Computed values

beta-WB in Cmcm, dilute Os solute / r²SCAN / E_sol(Os_W) 0.96 eV / enthalpy of solution of Os substituting for W at the solubility limit 1.11 eV / Os_W defect relaxation volume ΔV_rel -0.6 Å^3 / E_b(Os_W–vacancy) 0.32 eV